With r²SCAN, we obtain for Cu interstitial at the As-core 90° Shockley partial dislocation in cubic AlAs in F-43m, no. 216 (Burgers vector 1/6⟨112⟩, line along ⟨110⟩, glide plane (111), core structure: glide set, with the double-period reconstruction, one defect per 16.1 Å of line) a nearest-neighbour distance of Cu in the bulk, charge state +1 of 2.49 Å and a Löwdin charge of Cu in the bulk, charge state +1 of 0.83 e.
Calculations on Cu_i at the In core of the full 60° dislocation in cubic InP in F-43m, no. 216 (Burgers vector 1/2⟨110⟩, line along ⟨110⟩, glide plane (111), core structure: glide set, with a 5/7 ring and a single period, one defect per 16.7 Å of line) with r²SCAN yield a nearest-neighbour distance of Cu in the bulk, charge state +1 of 2.38 Å and a Löwdin charge of Cu in the bulk, charge state +1 of 0.81 e.